{"formula": "diamond cubic Si", "case": "defect pair of substitutional N and substitutional Au (N(Si)–Au(Si)), charge -1, spin 1/2, about Cs symmetry, nucleus: Si with 4 Si at 2.31 to 2.36 Å, 3.83 Å from the atom with the most spin, mean of 2 alike", "xc": "DD-PBE0 on HSE06 geometries", "remark": "the isotropic part lacks core polarization", "isotropic ²⁹Si hyperfine coupling a [MHz]": -18.8, "axial ²⁹Si hyperfine coupling b (A∥ = a + 2b) [MHz]": -2.54}
{"formula": "4H-SiC", "sg": "P63mc", "case": "B on C's site, 4H polytype, charge 0, spin 1/2, on the quasi-cubic site of C, about C1 symmetry, nucleus: Si with 4 C at 1.88 to 1.90 Å, 4.77 Å from the atom with the most spin, mean of 2 alike", "xc": "PBEsol on HSE06 geometries", "remark": "rough, as it's sensitive to the k-mesh; the isotropic part lacks core polarization", "isotropic ²⁹Si hyperfine coupling a [MHz]": 3.51, "axial ²⁹Si hyperfine coupling b (A∥ = a + 2b) [MHz]": -2.89}
{"formula": "beta-Si3N4", "sg": "P6_3/m", "case": "Fe replacing Si (Fe(Si)), charge -2, spin 2, about Cs symmetry, nucleus: Si with 4 N at 1.65 to 1.75 Å, 2.99 Å from the atom with the most spin", "xc": "PBEsol on HSE06 geometries", "remark": "the isotropic part lacks core polarization", "isotropic ²⁹Si hyperfine coupling a [MHz]": -0.99, "axial ²⁹Si hyperfine coupling b (A∥ = a + 2b) [MHz]": -0.54}